First-principles data

r2SCAN+D3(BJ) run on S1 Sc2 Zr1 (C2/m) finished: volume per atom = 21.0 A^3/atom
PBEsol run on Ag1 Au1 Zn4 Zr2 (Amm2) finished: volume per atom = 16.6 A^3/atom
PET-MAD-S 1.6 (machine-learned potential) run on La1 Pt1 Si2 (Cmcm) finished: volume per atom = 19.7 A^3/atom
MACE-MPA-0 (machine-learned potential) run on La2Ni4AgSb3 (P-4m2) finished: volume per atom = 20.0 A^3/atom
PET-MAD-S 1.6 (machine-learned potential) run on B3 C1 Ca4 Ru4 (I4mm) finished: volume per atom = 19.9 A^3/atom
r2SCAN run on Ag1 Cs3 O1 (P63/mmc) finished: volume per atom = 40.8 A^3/atom
PET-OMAD-S (machine-learned potential) run on In3GaAl2As5P (Cm) finished: volume per atom = 24.9 A^3/atom
PBEsol run on Ag1 Au2 Bi2 Fr1 K2 (C2/m) finished: volume per atom = 32.4 A^3/atom
PBEsol run on LiZr2N3 (P-3m1) (remark: doubtful: it relaxed to a cell whose proportions differ from the given one's by over 8%) finished: volume per atom = 11.6 A^3/atom
SG4 run on Ge2 Ni4 Si2 Zr3 (Cm) finished: volume per atom = 14.3 A^3/atom
PBEsol run on Cu7 Ni2 (P-31m) finished: volume per atom = 11.0 A^3/atom
SevenNet-l3i5 (machine-learned potential) run on Mo1 Si1 Zr1 (Pnma) finished: volume per atom = 17.0 A^3/atom
MACE-MPA-0+D3(BJ) (machine-learned potential) run on Al2MoO6 (P42/mnm) finished: volume per atom = 9.8 A^3/atom
vdW-DF-cx run on H2 I4 K1 Rb1 (I422) finished: volume per atom = 35.4 A^3/atom
HSE06 run on Cl4 Cs2 F2 Ge1 (I4/mmm) finished: volume per atom = 29.8 A^3/atom
PBEsol run on Cd1 Pb1 Se4 Zn2 (I-4) finished: volume per atom = 27.2 A^3/atom